When the gas-phase reaction HfI4 + B(OH)(OSiH3)2 → Hf(OB(OSiH3)2)I3 + HI (second reactant: a molecular model of boron's hydroxyl; surface modeled: silica) is calculated with ωB97M-V//ωB97X-D3(BJ) (remark: not checked against measurements; the new group bends back onto the metal, which a surface may not allow), the reaction enthalpy at 298 K is -21.7 kJ/mol, the Gibbs energy of reaction at 100 °C and 1 bar is -16.3 kJ/mol, the Gibbs energy of reaction at 200 °C and 1 bar is -14.4 kJ/mol, the Gibbs energy of reaction at 300 °C and 1 bar is -12.5 kJ/mol and the Gibbs energy of reaction at 400 °C and 1 bar is -10.6 kJ/mol.

We ran ωB97M-V//PBE0-D3(BJ) on the gas-phase reaction GaMe2(tBu) → GaHMe2 + Me2C=CH2 (remark: not checked against measurements) and found that its reaction enthalpy at 298 K is 81.8 kJ/mol, its Gibbs energy of reaction at 298 K and 1 bar is 36 kJ/mol, its Gibbs energy of reaction at 500 K and 1 bar is 4 kJ/mol and its Gibbs energy of reaction at 700 K and 1 bar is -28 kJ/mol.

We ran r2SCAN-D4//PBE0-D3(BJ) on the gas-phase reaction Sb(OiPr)3 + NH3 → Sb(NH2)(OiPr)2 + iPrOH (remark: not checked against measurements) and found that its reaction enthalpy at 298 K is 36.1 kJ/mol.

We ran ωB97M-V//PBE0-D3(BJ) on the gas-phase reaction PH2(SiH3) → PH + SiH4 (remark: not checked against measurements) and found that its reaction enthalpy at 298 K is 242.4 kJ/mol, its Gibbs energy of reaction at 298 K and 1 bar is 206 kJ/mol, its Gibbs energy of reaction at 500 K and 1 bar is 182 kJ/mol and its Gibbs energy of reaction at 700 K and 1 bar is 158 kJ/mol.

When the gas-phase reaction Si2Cl6 + HF → Si(SiCl3)FCl2 + HCl is calculated with PBE0-D3(BJ), the reaction enthalpy at 298 K is -34.1 kJ/mol and the reaction entropy at 298 K and 1 bar is 18 J/(mol K).

When the gas-phase abstraction Cu(iPr-amd) + OH → Cu(CH3CH(CH3)NC(CH3)NC(CH3)CH3) + H2O (iPr-amd: N,N'-diisopropylacetamidinate) is calculated with r2SCAN-D4//ωB97X-D3(BJ) (remark: the same calculation in ωB97M-V missed its lab check on transition metals' reaction enthalpies), the reaction enthalpy at 298 K is -186.8 kJ/mol.

When the gas-phase reaction Al(C2H5)2Cp → AlH(C2H5)Cp + C2H4 is calculated with RPBE//PBE0-D3(BJ) (remark: the same calculation in ωB97M-V missed its lab check), the reaction enthalpy at 298 K is 87.5 kJ/mol.

When the gas-phase protolysis Rh(C2H4)2Cp + HCOOH → Rh(C2H4)2(HCOO) + CpH is calculated with r2SCAN-D4//ωB97X-D3(BJ) (remark: the same calculation in ωB97M-V missed its lab check on transition metals' reaction enthalpies), the reaction enthalpy at 298 K is 73.7 kJ/mol.

We ran r2SCAN-D4//PBE0-D3(BJ) on the gas-phase reaction Zn(iPr-amd)(C2H5) → Zn(C2H5) + iPr-amd (iPr-amd: N,N'-diisopropylacetamidinate) (remark: not checked against measurements) and found that its reaction enthalpy at 298 K is 338.4 kJ/mol.

When the vapor-phase ligand metathesis of SiH₂I₂ with AlCl₃ giving SiHClI₂ and AlHCl₂ is calculated with PW6B95-D3(BJ)//ωB97X-D3(BJ) (remark: not checked against measurements), the reaction enthalpy at 298 K is 55.8 kJ/mol.

When the gas-phase formation of Ta(SiH₃)Br₄ and HBr from TaBr₅ and SiH₄ by silylation is calculated with CCSD(T)//ωB97X-D3(BJ) (remark: not checked against measurements), the reaction enthalpy at 298 K is 113.0 kJ/mol.

We ran CCSD(T)//PBE0-D3(BJ) on the gas-phase reaction Rh(EtCp)(cod) + H2 → RhH(cod) + EtCpH (cod: 1,5-cyclooctadiene) (remark: not checked against measurements) and found that its reaction enthalpy at 298 K is 229.5 kJ/mol.

When the gas-phase reaction CH3NCO → CH3 + NCO is calculated with r2SCAN-D4//PBE0-D3(BJ) (remark: not checked against measurements), the reaction enthalpy at 298 K is 355.7 kJ/mol.

When the vapor-phase ligand metathesis of TiF₄ with SiCl₄ giving TiClF₃ and SiCl₃F is calculated with ωB97M-V//ωB97X-D3(BJ) (remark: not checked against measurements), the reaction enthalpy at 298 K is -22.2 kJ/mol, the Gibbs energy of reaction at 100 °C and 1 bar is -30.7 kJ/mol, the Gibbs energy of reaction at 200 °C and 1 bar is -32.9 kJ/mol, the Gibbs energy of reaction at 300 °C and 1 bar is -35.2 kJ/mol and the Gibbs energy of reaction at 400 °C and 1 bar is -37.4 kJ/mol.

When gas-phase SiH₂Cl₂ activation by Ni(CO)₃ through oxidative addition to yield NiH(SiHCl₂)(CO)₃ is calculated with CCSD(T)//ωB97X-D3(BJ) (remark: the same calculation in ωB97M-V missed its lab check on transition metals' reaction enthalpies; the bond is only partly broken in the product), the reaction enthalpy at 298 K is -48.3 kJ/mol.

We ran PBE0-D3(BJ)//ωB97X-D3(BJ) on the gas-phase abstraction Ti(N(CH3)2)4 + H → Ti(CH3NCH2)(N(CH3)2)3 + H2 (remark: the same calculation in ωB97M-V missed its lab check on transition metals' reaction enthalpies) and found that its reaction enthalpy at 298 K is -55.7 kJ/mol.